Calculated properties

compound  space group  case  method  remark  result
wurtzite AlN  P63mc  Be on Al's site next to interstitial H, charge 0, C3v symmetry, local vibrational mode: the only one, mainly a stretch of N-H  r2SCAN  -  anharmonic fundamental wavenumber without mode coupling 3411 1/cm; ν$_{anh}$(0→2) 6704 1/cm; anharmonic fundamental wavenumber with deuterium substituted for hydrogen 2506 1/cm; hydrogen-to-deuterium ratio of anharmonic vibrational wavenumbers 1.361; relative anharmonic shift from the harmonic wavenumber -3.5 %
3C-SiC  F-43m  B on Si's site next to interstitial H, 3C polytype, charge 0, C3v symmetry, local vibrational mode: the highest of 2, mainly a stretch of C-H  r2SCAN  the neighbours' giving way would lower it by roughly 1%  anharmonic fundamental wavenumber without mode coupling 3007 1/cm; ν$_{anh}$(0→2) 5952 1/cm; anharmonic fundamental wavenumber with deuterium substituted for hydrogen 2207 1/cm; hydrogen-to-deuterium ratio of anharmonic vibrational wavenumbers 1.362; relative anharmonic shift from the harmonic wavenumber -2.6 %
zinc blende BN  -  interstitial H atom neighboring an interstitial H atom (H$_{i}$–H$_{i}$), charge 0, C3v symmetry, local vibrational mode: the highest of 3, mainly a stretch of N-H  r2SCAN  -  anharmonic fundamental wavenumber without mode coupling 3742 1/cm; ν$_{anh}$(0→2) 7432 1/cm; anharmonic fundamental wavenumber with deuterium substituted for hydrogen 2728 1/cm; hydrogen-to-deuterium ratio of anharmonic vibrational wavenumbers 1.372; relative anharmonic shift from the harmonic wavenumber -1.9 %
ZnSe  -  interstitial H atom neighboring an interstitial H atom (H$_{i}$–H$_{i}$), charge 0, D2d symmetry, local vibrational mode: the highest of 3, mainly a stretch of H-H  r2SCAN  -  anharmonic fundamental wavenumber without mode coupling 3975 1/cm; ν$_{anh}$(0→2) 7672 1/cm; anharmonically corrected fundamental band position after exchange of both H for D 2869 1/cm; hydrogen-to-deuterium ratio of anharmonic vibrational wavenumbers 1.386; relative anharmonic shift from the harmonic wavenumber -6.3 %
InP  -  interstitial H atom neighboring an interstitial H atom (H$_{i}$–H$_{i}$), charge 0, D2d symmetry, local vibrational mode: the highest of 3, mainly a stretch of H-H  r2SCAN  -  anharmonic fundamental wavenumber without mode coupling 3871 1/cm; ν$_{anh}$(0→2) 7437 1/cm; anharmonically corrected fundamental band position after exchange of both H for D 2800 1/cm; hydrogen-to-deuterium ratio of anharmonic vibrational wavenumbers 1.382; relative anharmonic shift from the harmonic wavenumber -7.0 %